* antiferrodistortive strontium titanium oxide, iridium atom occupying a titanium lattice site, total magnetic moment 1 μB for q = 0 and 0 μB for q = -1: DD-r2SCAN + one-dimensional multiphonon theory with HSE06 coupling (remark: the carrier changes its orbital on the way; depends on the cell's size; may include a distortion of the host itself; from an extrapolated curve; other routes probably dominate; such values missed their lab check badly, and real capture can be far faster) direct multiphonon capture cross-section at 300 K (hole capture at charge -1) 5.3e-20 cm²
* quartz (silicon dioxide) in P3$_2$21, #154, carbon atom occupying an oxygen lattice site neighboring a copper interstitial, spin magnetic moments of 1 and 0 μB in charge states -2 and -3, respectively, metastable in charge state -3: HSE06 + one-dimensional multiphonon theory (remark: one charge is never the lowest (negative U); an unsure charge correction; the repulsion is overstated; such values missed their lab check badly, and real capture can be far faster) direct multiphonon capture cross-section at 300 K (electron capture at charge -2) 1.9e-24 cm², direct multiphonon capture cross-section at 450 K (electron capture at charge -2) 9.7e-23 cm², direct multiphonon capture coefficient at 300 K (electron capture at charge -2) 3.1e-17 cm³/s
* hexagonal gallium(III) nitride, manganese atom occupying a gallium lattice site neighboring a tin atom occupying a gallium lattice site, total magnetic moment 4 μB for q = +1 and 5 μB for q = 0: HSE06 + one-dimensional multiphonon theory (remark: from an extrapolated curve; such values missed their lab check badly, and real capture can be far faster) direct multiphonon capture cross-section at 300 K (hole capture at charge 0) 8.4e-17 cm², direct multiphonon capture cross-section at 150 K (hole capture at charge 0) 7.6e-17 cm², direct multiphonon capture cross-section at 450 K (hole capture at charge 0) 1.1e-16 cm², direct multiphonon capture coefficient at 300 K (hole capture at charge 0) 8.5e-10 cm³/s, activation energy of the capture cross-section near 300 K (hole capture at charge 0) 0.01 eV
* monoclinic zirconium oxide, lead atom occupying a zirconium lattice site, total magnetic moment 1 μB for q = -1 and 0 μB for q = -2: HSE06 + one-dimensional multiphonon theory (remark: one charge is never the lowest (negative U); the host also self-traps holes; other routes probably dominate; depends on where the coupling is taken; such values missed their lab check badly, and real capture can be far faster) direct multiphonon capture cross-section at 300 K (hole capture at charge -2) 1.8e-23 cm², direct multiphonon capture cross-section at 150 K (hole capture at charge -2) 6e-24 cm², direct multiphonon capture cross-section at 450 K (hole capture at charge -2) 1.2e-22 cm², direct multiphonon capture coefficient at 300 K (hole capture at charge -2) 1.1e-16 cm³/s, activation energy of the capture cross-section near 300 K (hole capture at charge -2) 0.09 eV